Calculated properties

Q: What does r2SCAN+D4 give for the (110) surface of LaCu2F6 (C2/m) (3.7 Å film)?
A: The magnetic moment per atom is 0.11 μB per atom.

Task: estimate the PBEsol result for GdCuCd intermetallic (P-62m, no. 189).
Answer: magnetic moment per atom 2.40 μB per atom

Task: estimate the r²SCAN result for RuCo2Al intermetallic (Fm-3m, no. 225).
Answer: magnetic moment per atom 1.19 μB per atom

Task: estimate the HSE06 result for the (001) surface plane of tantalum titanium oxide Ta2TiO6 (P4_2/mnm, no. 136) (film thickness 13.3 Å).
Answer: magnetic moment per atom 0.07 μB per atom